DFT results

ωB97M-V//ωB97X-D3(BJ) gives the gas-phase dissociative ionization e⁻ + Sc(OH)(OEt)2 → Sc(OH)(OEt) + OEt⁺ (rearranged) + 2 e⁻ (remark: not checked against measurements) a 0 K thermochemical threshold energy of 11.11 eV.
PBE0-D3(BJ)//ωB97X-D3(BJ) gives the gas-phase dissociative electron attachment e⁻ + NbF5(OMe2) → NbF5⁻ + Me2O (remark: not checked against measurements) a 0 K thermochemical threshold energy of -0.91 eV.
ωB97M-V//ωB97X-D3(BJ) gives the gas-phase dissociative electron attachment e⁻ + BMe2(dmae) → BMe2⁻ + dmae (dmae: 2-dimethylaminoethoxo) (remark: not checked against measurements) a 0 K thermochemical threshold energy of 5.92 eV.
ωB97M-V//ωB97X-D3(BJ) gives the gas-phase dissociative ionization e⁻ + Nb(NMe2)4 → Nb(NMe2)3 + NMe2⁺ (rearranged) + 2 e⁻ (remark: not checked against measurements) a 0 K thermochemical threshold energy of 9.33 eV.